{"formula": "bare Mo(110) slab", "case": "surface Mo atom (bonded to 10 Mo, and to C of the adsorbate; 0.1 Å above the adsorbate-free surface's top heavy atom; one of 2 alike) beside intact adsorbed C2H4, coverage 0.89 per nm²", "xc": "RPBE ΔSCF on r²SCAN+rVV10 geometries", "remark": "at best metastable, as a reacted form is lower", "Mo 3d5/2 BE (vs. E_F, one-point calibration to experiment) [eV]": 227.77, "XPS chemical shift of Mo 3d5/2 from the substrate component [eV]": -0.13}